Computed values

According to GGA-PBEsol, gallium on the aluminum site (Ga_Al) in RuAl (R-3m, no. 166) (under -1.5% of biaxial strain in the (111) plane, 1 in 16) has a lattice parameter a of 4.145 Å, a unit-cell parameter c of 5.210 Å, a ⟨d_NN⟩ (dopant site, 8-fold coordination) of 2.554 Å and a per-atom volume change ΔV/V_0 of 0.043 %. According to GGA-PBE, Cd2Hg2MgZn3Se8 (Cm, no. 8) has an E_form of -0.62 eV/atom. At the WC level, fluorite-type Al2Cu (Fm-3m, no. 225) shows an electronic density of states near the Fermi level (within about 0.4 eV) of 0.277 states/eV per atom. At the GGA-PBE level, a neutral Te-on-Cd antisite (next to 3 S and 1 Te) in Cd2ZnSTe2 (P3m1) (24-atom cell, from the pure elements) (remark: doubtful: it includes the strain energy of another functional's geometry) shows a formation enthalpy of 2.95 eV. According to GGA-PBEsol, the (100) facet of Nb4CN2 (I-4m2, no. 119) (8.8 Å film) has an electronic density of states near the Fermi level (within about 0.2 eV) of 0.538 states/eV per atom. At the BLYP+D4 level, a neutral arsenic-on-antimony antisite (As_Sb) (site 3 of 3) in Al2AsSb (P3m1, no. 156) (48-atom cell, from the pure elements) (remark: doubtful: it includes the strain energy of another functional's geometry) shows a formation enthalpy of -0.71 eV. According to GGA-PBEsol, aluminum on the silicon site (Al_Si) (site 1 of 2) in GeSi3O8 (Immm, no. 71) (1 in 9) has a lattice parameter a of 5.485 Å, a unit cell dimension b of 6.018 Å, a unit-cell parameter c of 6.029 Å, a ⟨d_NN⟩ (dopant site, 6-fold coordination) of 1.865 Å and a per-atom volume change ΔV/V_0 of 1.179 %. At the r²SCAN level, the (11-20) facet of Cd2SSe (R-3m, no. 166) (7.9 Å film) shows an E_vac − E_VBM of 5.40 eV.